{"formula": "wurtzite gallium(III) nitride", "sg": "P6_3mc, hexagonal", "case": "boron-vacancy pair (B_Ga–Va_Ga), total magnetic moment 2 μB for q = +1 and 3 μB for q = 0", "xc": "HSE", "remark": "the same atoms are lower as another defect; may be a broken-symmetry spin state; the spin is unsure; such values missed their lab check", "emission FWHM at 0 K for electron capture in charge state +1 [eV]": 0.31}
{"formula": "4H-SiC", "sg": "P63mc", "case": "Be on C's site, on the quasi-cubic site of C, net spin 0 μB at charge +4 and 1 μB at charge +3", "xc": "HSE", "remark": "it has rearranged away from the named sites; an unsure charge correction; such values missed their lab check", "emission FWHM at 0 K for electron capture in charge state +4 [eV]": 0.34}